Task: estimate the r2SCAN+rVV10 result for CuCdBeAlTe4 (I-4).
Answer: magnetic moment 0.00 μB per atom

Task: estimate the r2SCAN result for Ag2AuSb (I4/mmm).
Answer: spin polarisation of the current, negative for the minority spin 0.00 %, lowest plasma frequency of any direction 6.70 eV, highest plasma frequency of any direction 7.39 eV, resistivity times mean free path 10.8 10⁻¹⁶ Ω m², resistivity times mean free path, along the best axis 10.3 10⁻¹⁶ Ω m² and resistivity times mean free path, along the worst axis 12.0 10⁻¹⁶ Ω m²

Q: What does r2SCAN give for NdRhGe3 (I4mm)?
A: The formation energy is -0.73 eV per atom.

Task: estimate the HSE06 result for Cu3Hg2Ga3Si4Te16 (P-4).
Answer: computed band gap 1.50 eV